formula & symmetry & method & magnetization M [Bohr magnetons per atom] \\
\hline
Li2ZnNi2TiO6 & C2/m & DFT (r2SCAN) & 0.00 \\
ordered Cs2Te1.5S1.5 & P2_1 & r²SCAN+rVV10 & 0.00 \\
K3TeSeSBr & Pm & DFT (r2SCAN) & 0.00 \\
ZrIBr & R3m & DFT (r2SCAN) & 0.00 \\
AlSiP & Pmn2_1 & r²SCAN+rVV10 & 0.00 \\
Tl2Pt & I4/mcm & DFT (r2SCAN) & 0.00 \\
BiThSb & I4/mmm & DFT (PBEsol) & 0.00 \\
ZrAgBi & P4/nmm & rev-vdW-DF2 & 0.00 \\
LiAlW2Si3N8 & P63/mmc & DFT (r2SCAN) & 0.00 \\
Al2LaSi2 & P-3m1 & DFT (r2SCAN) & 0.00 \\
Sn3Ti4Pb7O21 & R3 & DFT (r2SCAN) & 0.00 \\
Rb2SnTe4 & Pnma & r²SCAN+rVV10 & 0.00 \\
Si4B12O13 & P-3m1 & DFT (r2SCAN) & 0.00 \\
MgAs2I2 & R-3m & rev-vdW-DF2 & 0.00 \\
BiSbO3 & Pnma & r²SCAN+D4 & 0.00 \\
AlPt3O6 & R3m & DFT (r2SCAN) & 0.00 \\
BaSrMg4BiAs3 & C2/m & DFT (r2SCAN) & 0.00 \\
Sc2BC2 & I4/mmm & DFT (PBEsol) & 0.00 \\
Au3AgRb3 & Imm2 & r²SCAN+rVV10 & 0.00 \\
Zr3YN4 & Pm-3m & DFT (r2SCAN) & 0.00 \\
BaSnGe & P21/c & DFT (r2SCAN) & 0.00 \\
OsW2N & P6_3/mmc & DFT (r2SCAN) & 0.00 \\
ordered SnAs1.5P0.5 & Imm2 & hybrid DFT (HSE06) & 0.00 \\
BaGa2Te4 & P4/nbm & r²SCAN+rVV10 & 0.00 \\
K10Zn4Ge4SeS16 & R3m & hybrid DFT (HSE06) & 0.00 \\
ordered Cd0.5Zn0.5Cl2 & P-42m & HSE06+D3 & 0.00 \\
TaCu3Se2S2 & Cmm2 & DFT (r2SCAN) & 0.00 \\
WZn3N4 & P-43m & hybrid DFT (HSE06) & 0.00 \\
Ba6Mn5O13 & C2 & DFT (r2SCAN) & 0.00 \\
TaPt2 & Cmcm & DFT (r2SCAN) & 0.00 \\
Al3ScN3 & P3m1 & DFT (r2SCAN) & 0.00 \\
Al3Cs3Si20 & Pm-3n & DFT (r2SCAN) & 0.00 \\